First-principles data

We ran RPBE//rev-vdW-DF2 on H<sub>2</sub>O(ads) → OH(ads) + H(ads) on Rh(111) at a PF<sub>3</sub> precoverage of 3.0 nm⁻² (in-plane cell area 1.01 nm²) (remark: not checked against measurements) and found that its reaction energy with each species adsorbed separately is 0.31 eV.
We ran DD-r²SCAN on the (Ta<sub>Hf</sub>–H<sub>i</sub>) defect complex in ZrHfO<sub>4</sub> (space group No. 7) (net spin moment: 0 μB for charge -2, 1 μB for charge -3) (remark: from an extrapolated curve; such barriers missed their lab check, and real ones can be far lower) and found that its classical barrier to electron trapping by the defect in charge state -2, from configuration-coordinate curves is 0.00 eV.
When the (F<sub>C</sub>–Ge<sub>Si</sub>) defect complex in 4H-SiC (4H polytype, charge 0, spin 1/2, on the hexagonal site of Si and the quasi-cubic site of C, about C1 symmetry, nucleus: Ge with 3 C at 1.95 to 2.06 Å, part of the defect, 3.53 Å from the atom with the most spin) is calculated with r²SCAN on HSE06 geometries (remark: rough, as it's sensitive to the k-mesh; the isotropic part lacks core polarization), the isotropic component of the germanium-73 hyperfine tensor is -3.66 MHz and the ⁷³Ge axial hyperfine parameter b (defined by A∥ = a + 2b) is -0.32 MHz.
We ran PBEsol + Kubo-Greenwood on zirconium atoms randomly occupying tungsten lattice sites in W (space group No. 229) (12.0 defects per 100 lattice sites, static lattice, directionally averaged) (remark: spin-orbit coupling, which is left out, would probably raise it) and found that its residual electrical resistivity is 16.3 uOhm cm and its residual electrical resistivity normalized by defect concentration is 1.4 μΩ cm per % of sites.
We ran DFT-LDA on a bilayer of GaSe-type In2SeTe (Se-In-In-Te from the bottom) in AbbA BccB stacking (stacking sequence read from the bottom up, capital letters denote anions) (remark: not checked against measurements) and found that its vertical distance between the nearest atomic planes of adjacent layers is 2.934 Å, its ΔV (top vacuum − bottom vacuum) is 414.8 mV, its interlayer C-mode frequency (rigid-layer approximation) is 14.7 cm⁻¹ and its interlayer breathing mode of rigid layers is 23.8 cm⁻¹.
We ran DFT (PBEsol) on Cl diffusion along the coincidence interface of Cu(111) with Si-terminated 3C-SiC(111) (matched at 13:9 surface cells, rotated by 13.9°, SiC strained by -1.4% and -1.4%) (remark: the same calculation in r2SCAN missed its lab check; an idealized interface) and found that its E(substitutional Cl) − E(most stable Cl state there) is 0.00 eV, its energy of the Cl–vacancy complex on Cu sites above the most stable Cl configuration there is 0.32 eV and its relative energy of the Cl interstitial or interstitialcy, referenced to the most stable Cl state there is 2.14 eV.
When the (Fe<sub>Ga</sub>–Li<sub>Ga</sub>) defect complex in monoclinic Ga<sub>2</sub>O<sub>3</sub> (charge 0, spin 5/2, on the Ga site with 4 O at a mean 1.84 Å and the Ga site with 6 O at a mean 2.00 Å, about C1 symmetry, nucleus: O with 2 Ga at 1.83 to 1.98 Å and 1 Fe at 1.94 Å, 1.94 Å from the atom with the most spin) is calculated with hybrid DFT (HSE06), the ¹⁷O principal hyperfine coupling constant (smallest in magnitude) is -10.0 MHz, the ¹⁷O principal hyperfine coupling constant (middle by magnitude) is -12.0 MHz, the principal component of A(¹⁷O) with the largest absolute value is -16.6 MHz and the core contribution to the ¹⁷O Fermi contact term is 3.08 MHz.
When 2H-MoS<sub>2</sub> (P63/mmc) substitutionally doped with chlorine to 7.7×10²⁰ cm⁻³ (2.08% of the sulfur sites) (bulk van der Waals crystal, ordered neutral dopants, lattice fixed at undoped-host r2SCAN+rVV10 values, m (Cs) site, without spin-orbit coupling) is calculated with HSE06 on r²SCAN+rVV10 geometries (remark: not checked against measurements; another form is close in energy, and other methods may prefer it), the calculated mean energy of the majority-spin in-gap impurity band above the valence band maximum is 0.48 eV, the calculated in-gap impurity band minimum above the VBM (majority spin) is 0.38 eV, the calculated E<sub>top</sub> − E<sub>VBM</sub> of the majority-spin in-gap impurity band is 0.52 eV, the majority-spin in-gap impurity band (IB) filling factor is 100 %, the percentage chlorine character of the dopant-induced in-gap band in the majority spin channel is 10 % and the projection of the spin-up (majority) in-gap impurity band onto the atoms adjacent to Cl is 61 %.
We ran rev-vdW-DF2 on an ordered monolayer of the carboxylic acid C11H5F17O2 (R-COOH → RCOO* + H*, R = 1H,1H,2H,2H-perfluorodecyl, H* on a surface anion) on bare monoclinic ZrO2(001) (remark: not checked against measurements; the surface may rebuild to a lower form; a small difference, which magnifies errors; at one density or more, includes a rearrangement of the surface) and found that its energy change per molecule added on taking the packing density from 1.86 to 2.48 per nm² (negative if energy is released) is -2.9 eV and its energy change per molecule added on taking the packing density from 2.48 to 3.73 per nm² (negative if energy is released) is -2.5 eV.
We ran rev-vdW-DF2//r²SCAN+rVV10 on the reaction Co* + 2 Cl* + PEt3(g) → CoCl2(PEt3)(g) at the added Co atom (originally bonded to 4 Cl) on CoCl<sub>2</sub>(10-14) plus one CoCl<sub>2</sub> unit (surface area of 1.49 nm² per cell) (remark: not checked against measurements; another spin state is close in energy) and found that its overall reaction energy per removed atom is -0.30 eV.
We ran r²SCAN+rVV10//rev-vdW-DF2 on the reaction CH2CCHNH2* → CH2CCHNH* + H* on Al/Cu-terminated θ-CuAl2(101) (remark: not checked against measurements) and found that its reaction energy with each species adsorbed separately is -0.36 eV.
When the band of the C-O stretch of CO bonded to Ru (the higher in wavenumber of 2 such; one mode per cell) at the reacting site after the step Ru(dmbd)(CO)3 → Ru(dmbd)(CO)2* + CO (dmbd = 2,3-dimethylbutadiene) on β-phase Si<sub>3</sub>N<sub>4</sub> (0001) surface with areal densities of 6.0 NH<sub>2</sub>/nm² and 6.0 NH/nm² (in-plane cell area of 1.5 nm²) is calculated with DFT (PBEsol) (remark: such values missed their lab check in r2SCAN+rVV10; the product may have lower forms), the wave number (harmonic) is 1973 cm⁻¹.
When an ordered monolayer of the carboxylic acid C7HF5O2 (R-COOH → RCOO* + ½ H2, R = pentafluorophenyl) on adsorbate-free Cu(100) surface (3.16 × 10¹⁴ molecules/cm², 2 per cell) is calculated with optB88-vdW on rev-vdW-DF2 geometries (remark: not checked against measurements), the energy of reaction per attached molecule starting from the unfunctionalised substrate and the gas (negative if downhill) is -1.68 eV.
We ran DD-PBE0 on HSE06 geometries on the (Ge<sub>Si</sub>–Cu<sub>i</sub>) defect complex in Si-I (charge 0, spin 1/2, about C2v symmetry, nucleus: Ge with 4 Si at 2.39 to 2.44 Å and 1 Cu at 2.79 Å, part of the defect, 2.79 Å from the atom with the most spin) (remark: probably depends on the cell's size; the isotropic part lacks core polarization) and found that its isotropic component of the germanium-73 hyperfine tensor is -17.1 MHz and its ⁷³Ge axial hyperfine parameter b (defined by A∥ = a + 2b) is -0.06 MHz.
We ran LAK on r²SCAN geometries on an O atom (bonded to 1 Ga and 2 Zn; 3.14 Å from the defect) at an O vacancy holding two H (charge +2; as one H on metal and a hydroxyl; the missing O was bonded to 1 Ga and 2 Zn; nearest metals Ga at 1.7 Å, Zn at 2.1 Å, Zn at 2.1 Å, Zn at 2.9 Å and Zn at 3.8 Å) in amorphous gallium zinc oxide with an atomic Ga:Zn ratio of 1:1 (remark: such values missed their lab check; a learned potential made the glass) and found that its nuclear quadrupole coupling constant C_Q of ¹⁷O is 3.45 MHz.
We ran HSE06 on r²SCAN geometries on a Ga atom (bonded to 4 O at 1.83 to 1.87 Å) (the 3rd highest in coupling of 3 such) in amorphous Ga-Zn oxide (Ga:Zn = 2:1) (defect-free, quenched sample 6) (remark: such values missed their lab check; a learned potential made the glass) and found that its ⁷¹Ga NMR quadrupolar coupling parameter C_Q is -12.0 MHz.
We ran rev-vdW-DF2//r²SCAN+rVV10 on ClF<sub>3</sub> on chlorinated monoclinic HfO<sub>2</sub>(-111) with 2.3 terminal and 6.9 bridging Cl per nm² (coverage 0.76 per nm², reacted: split into F2Cl2 (with Cl from the surface, on Hf) and F (on Hf), 1 Cl-F bond opened) (remark: not checked against measurements; other products may be lower) and found that its ΔE<sub>ads</sub>, reactive, from the gas phase (exothermic < 0) is -1.39 eV.
We ran RPBE ΔSCF on r²SCAN+rVV10 geometries on a surface Ta atom (bonded to 10 Ta, and to 3 O of the adsorbate; 0.3 Å above the adsorbate-free surface's top heavy atom) beside reacted RuO4 (split into ORu (on Ta) and 3 × O (on Ta)) on bare Ta(110) slab (θ = 0.81 nm⁻²) (remark: its lab check passed, but had no case like this; other products may be lower) and found that its BE(Ta 4f7/2) relative to the Fermi edge with single-line experimental calibration is 23.26 eV and its Ta 4f7/2 binding energy shift relative to the substrate peak is 1.70 eV.
We ran DFT (r2SCAN) on Sc at the Mo(110)/TiN(111) coincidence interface with N-terminated TiN (A = 0.98 nm² per solute, coincidence lattice of 14:13 surface meshes, azimuthal rotation 0.8°, TiN strained by 0.2% and -2.7%) (remark: this method missed its lab check; an idealized interface, with no sites tried inside the TiN; the fracture surfaces are metastable) and found that its ΔW<sub>sep</sub> per solute atom (Rice-Wang), solute on the TiN fracture surface, negative for embrittlement is -2.96 eV and its solute-induced change in the work of separation per unit area, with the solute left on the TiN fracture surface is -0.48 J/m^2.
When the reaction Hf(PMe3)* + 4 F* → Hf vacancy + HfF4(PMe3)(g) at a top Hf atom (originally bonded to 6 F) on HfOF<sub>2</sub> in the amorphous phase (surface area of 1.39 nm² per cell) is calculated with HSE06-D3(BJ)//r²SCAN+rVV10 (remark: not checked against measurements; one site of one small amorphous model), the E<sub>des</sub>(etch product) is 2.90 eV.
When gaseous VCl3(NCO) (name: trichloro(isocyanato)vanadium) is calculated with binary-encounter-Bethe (BEB) theory on G0W0 levels//ωB97X-D3(BJ) (remark: not checked against measurements), the Maxwell-averaged electron ionisation rate coefficient ⟨σv⟩ at T<sub>e</sub> = 2 eV is 2.5e-16 m³/s, the Maxwell-averaged electron ionisation rate coefficient ⟨σv⟩ at T<sub>e</sub> = 3 eV is 2.6e-15 m³/s, the Maxwell-averaged electron ionisation rate coefficient ⟨σv⟩ at T<sub>e</sub> = 5 eV is 2e-14 m³/s and the Maxwell-averaged electron ionisation rate coefficient ⟨σv⟩ at T<sub>e</sub> = 10 eV is 1.1e-13 m³/s.
When Ge migration by the vacancy mechanism in Ni2Al3 (space group P-3m1) (on Al's site, paired with a vacancy of Al) is calculated with PBEsol on r²SCAN geometries (remark: not checked against measurements; a lower resting form in this method isn't counted), the impurity–vacancy binding energy (positive if attractive) is 0.22 eV.
We ran rev-vdW-DF2 on the reaction SiH3CH3* → SiH2CH3* + H* on Si-terminated C54-TiSi2(111) precovered with 10.3 CH3 per nm² (1.36 nm² cell) (remark: this method missed its lab check on clean surfaces' barriers; the surface itself rearranges; the layer rearranges into a lower form than its reference; the layer has a lower arrangement that the search missed; the barrier may be too high, as the path starts above the reactants' lowest state; counts from the reactant's rearranged layer; may include a further rebuilding of the surface) and found that its activation barrier relative to the adsorbed reactant is 2.26 eV.
We ran r²SCAN+rVV10 on polar orthorhombic (Pca21) Hf<sub>0.5</sub>Zr<sub>0.5</sub>O<sub>2</sub> with Y on 6.25% of the cation sites and Ta on 6.25% of the cation sites ((001) film, ε<sub>xx</sub> = ε<sub>yy</sub> = +2%, single SQS cell (Hf<sub>14</sub>Zr<sub>14</sub>Y<sub>2</sub>Ta<sub>2</sub>O<sub>64</sub>)) and found that its average bond distance of Zr to its bonded neighbors is 2.157 Å.
When F-43m InP containing 6.1×10²⁰ cm⁻³ of N_P defects (3.12% of P sites) (neutral dopants in a periodic supercell, lattice constants fixed at the undoped r2SCAN+rVV10 values, without SOC) is calculated with DFT (r2SCAN) (remark: the same calculation in HSE06 missed its lab check), the calculated energy gap change due to doping, between the band edges of host character is -0.375 eV.
We ran DFT (r2SCAN) on S-substituted GaAlAs<sub>2</sub> (P-4m2, 6.25% of the As sublattice, dopant concentration 1.4×10²¹ cm⁻³) (ordered alloy, periodically repeated neutral dopants, lattice constants fixed at the undoped r2SCAN values, no SOC) (remark: not checked against measurements; the sampled k-points may miss some valleys) and found that its E<sub>F</sub> − E<sub>CBM</sub> of the pure host at equal electron concentration with a homogeneous compensating background charge is 0.548 eV.
We ran HSE06-D3(BJ)//r²SCAN+rVV10 on the reaction O-Y(C5H5)2* + O3 → O-Y(C5H5)(C5H5O3)* (oxidant's insertion; following O-H* + YCp3 → O-Y(C5H5)2* + CpH; the grafted Y is bonded to one O and one OH of the surface) on α-cristobalite SiO<sub>2</sub>(101) terminated by 4.9 non-geminal single silanol groups per nm² (A = 1.63 nm² per surface cell) (remark: not checked against measurements; one determinant describes ozone poorly) and found that its E<sub>TS</sub> relative to separated reactants is -0.07 eV and its energy barrier of the reverse step is 1.10 eV.
When diffusion of the pair of substitutional S and a vacancy on Ni sites along the coincidence interface of NiAl(110) with two sheets of graphene (9 surface cells on 20 of graphene, rotated 30°, with graphene strained by 0.8% and -1.2%) is calculated with RPBE+D4 (remark: the same calculation in r2SCAN missed its lab check; an idealized interface), the segregation energy relative to the same defect in bulk NiAl (negative = favourable) is -2.63 eV.
When an O atom (bonded to 2 Al at 1.85 to 1.93 Å and 2 Ga at 2.09 to 2.23 Å; 2.7 Å from the defect's centre; 1.2 Å into the amorphous Al2O3 from the interface) at interstitial H (charge +1; 0.1 Å into the amorphous Al2O3 from the interface) in a stack of amorphous Al2O3 on β-Ga2O3(-201) is calculated with HSE06 ΔSCF (remark: atoms' shifts narrowly missed their lab check; one small model of the interface; the glass has partly ordered), the defect-induced shift in the O 1s binding energy of the same atom is 0.69 eV.
When a Ga dangling bond (backed by two As and one O) with added Cl (charge 0; 0.2 Å into the GaAs from the interface; nearest its centre are Cl at 1.1 Å, Ga at 1.1 Å and O at 2.4 Å) in a stack of Al<sub>2</sub>O<sub>3</sub> on GaAs(001) with Ga termination is calculated with PBEsol on HSE06 geometries (remark: atoms' shifts narrowly missed their lab check; one small model of the interface), the initial-state O 1s binding energy shift due to the defect, for a single atom 4.0 Å from the defect centre is -0.09 eV, the initial-state O 1s binding energy shift due to the defect, for a single atom 4.1 Å from the defect centre is -0.12 eV, the initial-state Ga 2p binding energy shift due to the defect, for a single atom 4.2 Å from the defect centre is 0.10 eV, the initial-state As 3d binding energy shift due to the defect, for a single atom 4.2 Å from the defect centre is 0.00 eV and the initial-state Ga 2p binding energy shift due to the defect, for a single atom 4.7 Å from the defect centre is 0.05 eV.
We ran DD-PBE0 on HSE06 geometries on the (Ti<sub>Hf</sub>–V<sub>O</sub>) defect complex in hafnon (HfSiO<sub>4</sub>) (charge -2, spin 1, about Cs symmetry, nucleus: Si with 3 O at 1.69 to 1.70 Å, 2.85 Å from the atom with the most spin) (remark: the isotropic part lacks core polarization) and found that its isotropic HFCC of ²⁹Si is 45.1 MHz and its ²⁹Si anisotropic hyperfine parameter b (with A∥ = a + 2b) is 1.72 MHz.
When the 96 O atoms in amorphous In-Ga-Zn-O (In:Ga:Zn = 5:1:3) (melt-quench model no. 6, without defects) is calculated with DFT (r2SCAN) (remark: such values missed their lab check; a learned potential made the glass), the average magnitude of the ¹⁷O quadrupole coupling constant C_Q over all O atoms is 3.08 MHz, the mean absolute ¹⁷O quadrupolar coupling constant C_Q over the 26 sites coordinated by 3 metal atoms is 4.54 MHz, the mean absolute ¹⁷O quadrupolar coupling constant C_Q over the 67 sites coordinated by 4 metal atoms is 2.53 MHz and the mean absolute ¹⁷O quadrupolar coupling constant C_Q over the 3 sites coordinated by 5 metal atoms is 2.53 MHz.